DFT results

Q: What does PET-MAD-S 1.6 (machine-learned potential) give for BaCa2PBi (P4mm)?
A: The G_Hill is 14.96 GPa, the Hill Young's modulus E_H is 37.97 GPa, the C11 is 63.07 GPa, the C12 is 9.54 GPa, the C13 is 18.24 GPa and the C33 is 34.07 GPa.

Q: What does r2SCAN give for orthorhombic Cs2Ag2TiS4 (C222)?
A: The enthalpy of formation is -1.21 eV/atom.